Calculated properties

According to DFT-PBEsol, the (110) surface of tetragonal NbTi in #139 (t_film = 11.4 Å) has a work function Φ of 3.56 eV.
According to DFT-r2SCAN, the (101) surface of VCo3Ga2 in P4/mmm (10.4 Å film) has a DOS within ~0.2 eV of EF of 0.601 states/eV per atom.
At the r2SCAN+D3(BJ) level, a neutral Cu interstitial in PbCdBr2I2 in C2/m (36-atom cell) shows a displacement d_max of the most displaced host atom of 0.424 angstrom.
According to DFT-HSE06, the (110) surface of tetragonal Al5Co3Ni2 in #123 (t_film = 8.0 Å) has a DOS within ~0.2 eV of EF of 0.292 states/eV per atom.
At the SCAN level, a neutral Mg interstitial in Mg5Cd3S8 in P-4 (32-atom cell, from the pure elements) (remark: doubtful: it includes the strain energy of another functional's geometry) shows a formation enthalpy of 1.83 eV.
At the rev-vdW-DF2 level, the (100) surface of orthorhombic Co3Ni in #59 (t_film = 7.9 Å) shows a work function Φ of 5.30 eV.
At the HISS level, the (100) surface of orthorhombic As2CsNaPt in #63 (t_film = 6.8 Å) shows a calculated energy band gap of 1.47 eV.
According to HSEsol, tetragonal O7RuSr3Ti in #107 has a maximum site-projected spin moment of 1.255 μB.
According to mBEEF, a N dopant on an O site (N_O) in cubic CaO6PtRa2 in #225 (1 out of 24) (remark: doubtful: it includes the strain energy of another functional's geometry) has a substitution energy E_sub of 4.13 eV.
At the DFT-PBEsol level, a Fe dopant on a Ge site (Fe_Ge) in tetragonal GeHf2 in #140 (1 out of 8) shows a substitution energy E_sub of 2.26 eV.
At the DFT-r2SCAN level, S substituting for Br (site 1 of 3) in Rb2CuBr3 in Pnma (1 in 24) shows a total spin moment per cell of 1 μB and a maximum site-projected spin moment of 0.318 μB.
According to DFT-r2SCAN, the (001) surface of monoclinic CoCu2 in #10 (t_film = 18.5 Å) has a magnetic moment per atom of 0.62 μ_B/atom.